DFT results

With HSE06, we obtain for an Al_i center in wurtzite GaN (defect charge of +3) an aluminum–nitrogen distance for the 3 closest nitrogen neighbors of 1.88 Å, an Al–N stretching force constant for the 3 nearest N neighbors of 9.0 eV/Å², an aluminum–gallium distance for the 3 closest gallium neighbors of 2.42 Å, an Al–Ga stretching force constant for the 3 nearest Ga neighbors of 8.6 eV/Å², a distance from Al to each of its 4th through 6th closest N neighbors of 2.50 Å and an Al–N stretching force constant for the 4th to 6th nearest N atoms of -2.6 eV/Å².
Calculations on an Al_B center in zinc-blende BN (electrically neutral) with HSE06 yield an aluminum–nitrogen distance for the 4 closest nitrogen neighbors of 1.74 Å and an Al–N stretching force constant for the 4 nearest N neighbors of 23.3 eV/Å².